| Formula | Case | Functional | Remark | Activation energy for defect diffusion (charge +1, 100–400 °C) [eV] | log10 of the frequency factor D_0 for diffusion in cm²/s, charge +1, 100–400 °C |
|---|---|---|---|---|---|
| hydrogen interstitial (H_i) in amorphous In-W oxide with In:W = 5:1 | 165-atom sample no. 2 | HSE06 (relaxed in HSE06) + transition-state theory with r2SCAN prefactors | a learned potential made the glass; the activation energy is too high, to judge by measurements on In-Ga-Zn oxides | 1.68 | -0.7 |
| H_i in amorphous InGaZnO4 | 168-atom sample no. 5 | HISS + transition-state theory with r2SCAN prefactors | a learned potential made the glass; the activation energy is too high, to judge by measurements | 1.09 | -2.7 |
| interstitial H in amorphous In-Ga-Zn oxide (In:Ga:Zn = 5:1:6) | 162-atom sample no. 6 | DD-PBE0 + transition-state theory with r2SCAN prefactors | a learned potential made the glass; the activation energy is too high, to judge by measurements | 0.85 | -2.3 |
| hydrogen interstitial (H_i) in amorphous Sn-Zn oxide with Sn:Zn = 1:2 | 154-atom sample no. 2 | r2SCAN + transition-state theory | a learned potential made the glass; the activation energy is too high, to judge by measurements on In-Ga-Zn oxides | 1.01 | -0.7 |